Computed values

| compound | symmetry | method | remark | result |
|---|---|---|---|---|
| monoclinic ordered SnS1.5Se0.5 | Pm, monoclinic | PBE+D3(BJ) | doubtful | hole conductivity effective mass (directional harmonic mean) 0.734 m0 |
| hexagonal MgCo6Ge6 | P6/mmm, hexagonal | PBE | - | DOS within ~0.4 eV of EF 0.562 states/eV per atom |
| TiRuO4 | P21/c | HSE06 | - | maximum site-projected spin moment 1.211 μB |
| trigonal ordered CuAl0.5Ga0.5O2 | P-3m1, trigonal | SevenNet-l3i5 (machine-learned potential) | - | V/N 10.8 A^3/atom |